DFT results

Compound & Space group & System & Method & Remark & Surface energy γ [J m-2] \\
\hline
Mn2Ga2Si & P-3m1 & (0001) surface, 10.0 Å film & HSEsol & doubtful: it includes the strain energy of another functional's geometry & 1.34 \\